Simulation summary

compound & space group & method & result \\
\hline
NiF$_3$ & No. 10 & r2SCAN+U+rVV10 & NN F–F separation 1.40 angstrom; minimum nickel–fluorine bond distance d$_{min}$ 2.00 angstrom \\
SmNpN$_2$Te & No. 11 & r2SCAN & minimum neptunium–nitrogen bond distance d$_{min}$ 2.01 angstrom; minimum samarium–nitrogen bond distance d$_{min}$ 2.36 angstrom; minimum samarium–tellurium bond distance d$_{min}$ 3.20 angstrom \\
V$_5$Co & No. 65 & r2SCAN & minimum vanadium–cobalt bond distance d$_{min}$ 2.50 angstrom; NN V–V separation 2.50 angstrom \\
GdSbTe & No. 129 & r2SCAN+rVV10 & NN Sb–Sb separation 3.02 angstrom; minimum gadolinium–tellurium bond distance d$_{min}$ 3.16 angstrom \\
PuCdBiSb & No. 47 & r2SCAN+rVV10 & minimum cadmium–bismuth bond distance d$_{min}$ 3.24 angstrom; minimum plutonium–antimony bond distance d$_{min}$ 3.24 angstrom \\
InZr$_4$S$_8$ & No. 216 & r2SCAN & minimum indium–sulfur bond distance d$_{min}$ 2.49 angstrom; minimum zirconium–sulfur bond distance d$_{min}$ 2.54 angstrom \\
Ca$_2$MnPt$_4$Ga$_3$ & No. 115 & r2SCAN & minimum platinum–gallium bond distance d$_{min}$ 2.48 angstrom; minimum manganese–platinum bond distance d$_{min}$ 2.57 angstrom; minimum calcium–platinum bond distance d$_{min}$ 3.17 angstrom \\
YScSb$_2$ & No. 123 & r2SCAN+rVV10 & minimum scandium–antimony bond distance d$_{min}$ 3.02 angstrom; minimum yttrium–antimony bond distance d$_{min}$ 3.02 angstrom \\
Y$_2$PS & No. 166 & r2SCAN & minimum yttrium–phosphorus bond distance d$_{min}$ 2.77 angstrom; minimum yttrium–sulfur bond distance d$_{min}$ 2.84 angstrom \\
SrGa2Bi2 & P2/m & r2SCAN+rVV10 & NN Ga–Ga separation 2.42 angstrom; minimum gallium–bismuth bond distance d$_{min}$ 2.77 angstrom; minimum strontium–bismuth bond distance d$_{min}$ 3.36 angstrom \\
BiPd$_6$O$_8$ & No. 225 & r2SCAN & minimum palladium–oxygen bond distance d$_{min}$ 2.01 angstrom; minimum bismuth–oxygen bond distance d$_{min}$ 2.39 angstrom \\
Tl$_2$Tb$_2$HfSe$_6$ & No. 12 & r2SCAN+rVV10 & minimum hafnium–selenium bond distance d$_{min}$ 2.69 angstrom; minimum terbium–selenium bond distance d$_{min}$ 2.85 angstrom; minimum thallium–selenium bond distance d$_{min}$ 3.23 angstrom \\
C12H8Br2N2O2Ru & Pc & r2SCAN+rVV10 & minimum hydrogen–carbon bond distance d$_{min}$ 1.08 angstrom; minimum carbon–oxygen bond distance d$_{min}$ 1.15 angstrom; minimum nitrogen–carbon bond distance d$_{min}$ 1.34 angstrom; minimum ruthenium–carbon bond distance d$_{min}$ 1.86 angstrom; minimum ruthenium–bromine bond distance d$_{min}$ 2.54 angstrom \\
Rb2HoGaI6 & R-3 & r2SCAN+rVV10 & minimum holmium–iodine bond distance d$_{min}$ 3.00 angstrom; minimum gallium–iodine bond distance d$_{min}$ 3.19 angstrom; minimum rubidium–iodine bond distance d$_{min}$ 3.64 angstrom \\
LiBiSn$_2$Se$_4$ & No. 10 & r2SCAN+rVV10 & minimum lithium–selenium bond distance d$_{min}$ 2.80 angstrom; minimum tin–selenium bond distance d$_{min}$ 2.91 angstrom; minimum bismuth–selenium bond distance d$_{min}$ 2.92 angstrom \\
Ba$_{10}$Ta$_{10}$O$_{21}$N$_9$ & No. 47 & r2SCAN & minimum tantalum–nitrogen bond distance d$_{min}$ 1.91 angstrom; minimum tantalum–oxygen bond distance d$_{min}$ 2.02 angstrom; minimum barium–nitrogen bond distance d$_{min}$ 2.85 angstrom; minimum barium–oxygen bond distance d$_{min}$ 2.86 angstrom \\